{"formula": "RbKAgSb", "sg": "#40", "xc": "rev-vdW-DF2", "Rb2AgSb–K2AgSb mixing energy (Cmcm endmembers as reference) [meV atom⁻¹]": 4.916}